Calculated properties

With DFT (PBEsol), we obtain for a neutral Rh vacancy in HfRhNi2 [P4/mmm] (32-atom cell, from the pure elements) an energy of formation of 2.27 eV.
Calculations on a Se substitutional on I in a sheet of CaI2 (calcium diiodide) (1 in 24) with DFT (PBEsol) yield a net spin magnetic moment per cell of 1 μB and a largest local spin magnetic moment μ_spin of 0.582 μB.
Calculations on GaIn3PSb3 [P1, #1] with hybrid DFT (HSE06) yield a calculated widest band gap in the vicinity of the Fermi level of 0.356 eV and a calculated HOMO-LUMO gap of 0.356 eV.
With hybrid DFT (HSE06), we obtain for Ga4CoRu3La2 [C222, #21] (remark: doubtful: the average over energy may be far from the value at the Fermi level itself, and can even change the other way) a DOS within ~0.4 eV of EF of 0.346 states/eV per atom.